First-principles data

crystal & symmetry & system & method & remark & result \\
\hline
monoclinic ordered In$_{0.875}$Ga$_{0.125}$As$_{0.75}$Sb$_{0.25}$ & No. 6 & Pb substituting for In (Pb$_{In}$) (site 6 of 7), on 1 of 14 sublattice sites & vdW-DF2 & - & theoretical E$_{gap}$ (HOMO-LUMO) 0.000 eV \\
monoclinic Pt$_{3}$S$_{4}$Te$_{2}$ & No. 12 & P substituting for Te (P$_{Te}$), on 1 of 6 sublattice sites & SCAN+rVV10 & - & theoretical E$_{gap}$ (HOMO-LUMO) 0.000 eV \\
monoclinic germanium carbide & No. 10 & neutral interstitial O (O$_{i}$), 32 atoms per supercell & vdW-DF-cx & - & theoretical E$_{gap}$ (HOMO-LUMO) 0.143 eV \\
cubic inverse perovskite Ca$_{3}$GeO & - & C substituting for O (C$_{O}$), with 25% carbon & HSE & doubtful: the moment doesn't fit the electron count, so bands are partly filled on this k-mesh & theoretical E$_{gap}$ (HOMO-LUMO) 0.000 eV; total spin magnetic moment of the cell 1.25 Bohr magnetons; highest spin moment of any atom 0.364 Bohr magnetons \\